Simulation summary

Compound	Symmetry	Functional	avg. distance from Pb to its 6 NNs [Å]
HfPbO$_3$	C2/m, monoclinic	HSE06 hybrid DFT	2.628